A (010)-oriented surface of BaRu2Ge2 in Fddd (Ge termination above BaRu2) was studied in DFT-r2SCAN, where its work function φ equals 3.83 eV.

Within DFT-r2SCAN, a (111)-oriented surface of MgZrPt2 in Fm-3m (Pt termination above Zr) is found to have a work function φ of 4.58 eV.

The (100) surface of Ca2ScHfBi4 in P2/m (ending in half a plane of Bi over Bi and CaHf) was studied in r2SCAN+rVV10, where its work function φ equals 4.49 eV.

A (110)-oriented surface of PbLa3I3 in I4132 (a half-occupied layer of La2I4 termination above PbLa3I3) was studied in r2SCAN+rVV10, where its work function φ equals 2.86 eV.

Within DFT-r2SCAN, a (010)-oriented surface of TiNbSn in Cmcm (Ti termination above Sn) is found to have a work function φ of 3.86 eV.

A (100)-oriented surface of Ti4P3 in I-43d (2 Ti termination above 2 P) was studied in DFT-r2SCAN, where its work function φ equals 3.60 eV.

Within DFT-r2SCAN, the (101) surface of CrO2 in Pnma (ending in O over O and CrO) is found to have a work function φ of 6.41 eV.

A (101)-oriented surface of Zr4ON in I41md (O termination above Zr) was studied in DFT-r2SCAN, where its work function φ equals 3.55 eV.

Within DFT-r2SCAN, the (001) surface of SrPdGe2Si in I4mm (ending in half a plane of Sr over Pd) is found to have a work function φ of 2.35 eV.

The (010) surface of Sr2GeN2 in Cmce (ending in Sr over N) was studied in DFT-r2SCAN, where its work function φ equals 1.32 eV.

Within DFT-r2SCAN, a (10-1)-oriented surface of Pt6Si5 in P21/m (Pt (out of PtSi) termination above PtSi, Si (out of PtSi) and PtSi) is found to have a work function φ of 4.84 eV.

Within DFT-r2SCAN, a (110)-oriented surface of Ba3Pt2O7 in Cc (O termination above O and Ba2Pt2O3) is found to have a work function φ of 3.93 eV.